Compound; Symmetry; System; Method; Remark; Density of states within about 0.2 eV of the Fermi energy [states/eV per atom]
orthorhombic TiCrH; Amm2, no. 38; (010) face, 8.0 Å film; GGA-PBEsol; doubtful; 0.950